[PET-OMat-S (machine-learned potential)] Ga3AlP2N2 in Pmm2: speed of sound (longitudinal, polycrystalline) = 6.833 km s⁻¹, shear sound speed (polycrystalline) = 4.035 km s⁻¹, Debye temperature (elastic) = 531.2 K
[GGA-PBEsol] antifluorite sodium oxide: speed of sound (longitudinal, polycrystalline) = 6.131 km s⁻¹, shear sound speed (polycrystalline) = 3.637 km s⁻¹, Debye temperature (elastic) = 496.5 K
[MACE-MPA-0 (machine-learned potential)] TiSiO4 in F-43m: speed of sound (longitudinal, polycrystalline) = 8.711 km s⁻¹, shear sound speed (polycrystalline) = 3.796 km s⁻¹, Debye temperature (elastic) = 463.5 K
[MACE-MPA-0 (machine-learned potential)] Ca4Ni in Pm-3m: speed of sound (longitudinal, polycrystalline) = 4.428 km s⁻¹, shear sound speed (polycrystalline) = 2.516 km s⁻¹, Debye temperature (elastic) = 254.2 K
[GGA-PBEsol] monoclinic Cs2Au2Zn2TeSe3 in Cm: speed of sound (longitudinal, polycrystalline) = 2.216 km s⁻¹, shear sound speed (polycrystalline) = 1.121 km s⁻¹, Debye temperature (elastic) = 121.2 K
[GGA-PBEsol] orthorhombic Al3B2As5 in Imm2: speed of sound (longitudinal, polycrystalline) = 6.250 km s⁻¹, shear sound speed (polycrystalline) = 3.646 km s⁻¹, Debye temperature (elastic) = 453.0 K
[GGA-PBEsol] hexagonal TaNb5N6 in P-6: speed of sound (longitudinal, polycrystalline) = 7.835 km s⁻¹, shear sound speed (polycrystalline) = 4.485 km s⁻¹, Debye temperature (elastic) = 662.3 K
[GGA-PBEsol] monoclinic W2MoC2Si in Cm: speed of sound (longitudinal, polycrystalline) = 6.545 km s⁻¹, shear sound speed (polycrystalline) = 3.683 km s⁻¹, Debye temperature (elastic) = 536.2 K
[PET-MAD-S 1.6+D3(BJ) (machine-learned potential)] cubic CaNbOsGa in F-43m: speed of sound (longitudinal, polycrystalline) = 4.780 km s⁻¹, shear sound speed (polycrystalline) = 2.202 km s⁻¹, Debye temperature (elastic) = 289.9 K
[GGA-PBEsol] tetragonal V2IrRh5 in I4/mmm: speed of sound (longitudinal, polycrystalline) = 6.603 km s⁻¹, shear sound speed (polycrystalline) = 3.861 km s⁻¹, Debye temperature (elastic) = 537.9 K
[PET-OMAD-S+D3(BJ) (machine-learned potential)] cubic Ag3VTe4 in P-43m: speed of sound (longitudinal, polycrystalline) = 2.431 km s⁻¹, shear sound speed (polycrystalline) = 1.264 km s⁻¹, Debye temperature (elastic) = 137.8 K
[GGA-PBEsol] orthorhombic YZrB4 in Immm: speed of sound (longitudinal, polycrystalline) = 9.206 km s⁻¹, shear sound speed (polycrystalline) = 5.989 km s⁻¹, Debye temperature (elastic) = 882.2 K
[GGA-PBEsol] monoclinic SrCaMg4P2As2 in Cm: speed of sound (longitudinal, polycrystalline) = 5.838 km s⁻¹, shear sound speed (polycrystalline) = 3.545 km s⁻¹, Debye temperature (elastic) = 411.0 K
[PET-OMat-S (machine-learned potential)] cubic LaYHgZn in F-43m: speed of sound (longitudinal, polycrystalline) = 3.145 km s⁻¹, shear sound speed (polycrystalline) = 1.595 km s⁻¹, Debye temperature (elastic) = 178.1 K
[GGA-PBEsol] MnNbPt2 in P4/mmm: speed of sound (longitudinal, polycrystalline) = 5.301 km s⁻¹, shear sound speed (polycrystalline) = 3.016 km s⁻¹, Debye temperature (elastic) = 408.2 K
[GGA-PBEsol] orthorhombic Zr4PtCu in Cmmm: speed of sound (longitudinal, polycrystalline) = 4.648 km s⁻¹, shear sound speed (polycrystalline) = 2.233 km s⁻¹, Debye temperature (elastic) = 279.4 K
[r²SCAN] BeCd3Se2Te2 in C2: speed of sound (longitudinal, polycrystalline) = 3.705 km s⁻¹, shear sound speed (polycrystalline) = 1.882 km s⁻¹, Debye temperature (elastic) = 206.0 K
[MACE-MPA-0 (machine-learned potential)] cubic NbVRe2 in Fm-3m: speed of sound (longitudinal, polycrystalline) = 5.935 km s⁻¹, shear sound speed (polycrystalline) = 3.041 km s⁻¹, Debye temperature (elastic) = 408.6 K
[PET-OMAD-S (machine-learned potential)] cubic ordered InSb0.75P0.25 in P-43m: speed of sound (longitudinal, polycrystalline) = 3.642 km s⁻¹, shear sound speed (polycrystalline) = 1.886 km s⁻¹, Debye temperature (elastic) = 197.8 K
[GGA-PBEsol] tetragonal Ba2Y2Li3Ag in I4mm: speed of sound (longitudinal, polycrystalline) = 3.084 km s⁻¹, shear sound speed (polycrystalline) = 1.722 km s⁻¹, Debye temperature (elastic) = 184.7 K
[GGA-PBEsol] orthorhombic Ga3AlSbAs3 in Pmm2: speed of sound (longitudinal, polycrystalline) = 4.795 km s⁻¹, shear sound speed (polycrystalline) = 2.760 km s⁻¹, Debye temperature (elastic) = 315.6 K
[EAM (force field)] cubic TaAlPt4 in F-43m: speed of sound (longitudinal, polycrystalline) = 3.760 km s⁻¹, shear sound speed (polycrystalline) = 1.552 km s⁻¹, Debye temperature (elastic) = 204.9 K
[GGA-PBEsol] orthorhombic ordered Ta0.5Nb0.5Pd2 in Pmmm: speed of sound (longitudinal, polycrystalline) = 5.186 km s⁻¹, shear sound speed (polycrystalline) = 2.601 km s⁻¹, Debye temperature (elastic) = 350.2 K
[GGA-PBEsol] orthorhombic BaAg2AlSn in Imm2: speed of sound (longitudinal, polycrystalline) = 3.498 km s⁻¹, shear sound speed (polycrystalline) = 1.701 km s⁻¹, Debye temperature (elastic) = 196.2 K
[GGA-PBEsol] monoclinic Mg2HfGe3O10 in Cm: speed of sound (longitudinal, polycrystalline) = 6.849 km s⁻¹, shear sound speed (polycrystalline) = 3.616 km s⁻¹, Debye temperature (elastic) = 535.2 K
[HSE] MgScCuAg3 in R3m: speed of sound (longitudinal, polycrystalline) = 4.441 km s⁻¹, shear sound speed (polycrystalline) = 2.364 km s⁻¹, Debye temperature (elastic) = 298.1 K
[GGA-PBEsol] monoclinic Ag2In2Se3S in Pm: speed of sound (longitudinal, polycrystalline) = 3.515 km s⁻¹, shear sound speed (polycrystalline) = 1.504 km s⁻¹, Debye temperature (elastic) = 169.5 K
[GGA-PBEsol] orthorhombic Pd4Si in Cmmm: speed of sound (longitudinal, polycrystalline) = 5.151 km s⁻¹, shear sound speed (polycrystalline) = 2.449 km s⁻¹, Debye temperature (elastic) = 333.7 K
[GGA-PBEsol] cubic NbCoCuAl in F-43m: speed of sound (longitudinal, polycrystalline) = 5.935 km s⁻¹, shear sound speed (polycrystalline) = 2.724 km s⁻¹, Debye temperature (elastic) = 387.2 K
[GGA-PBEsol] tetragonal Mg6NiPtPd4 in I4/mmm: speed of sound (longitudinal, polycrystalline) = 4.798 km s⁻¹, shear sound speed (polycrystalline) = 2.517 km s⁻¹, Debye temperature (elastic) = 338.5 K
[GGA-PBEsol] CoNiZn2 in P4/mmm: speed of sound (longitudinal, polycrystalline) = 5.160 km s⁻¹, shear sound speed (polycrystalline) = 2.476 km s⁻¹, Debye temperature (elastic) = 367.3 K
[GGA-PBEsol] tetragonal ordered Hf0.5Zr0.5Ag5 in I4/mmm: speed of sound (longitudinal, polycrystalline) = 3.844 km s⁻¹, shear sound speed (polycrystalline) = 1.719 km s⁻¹, Debye temperature (elastic) = 222.9 K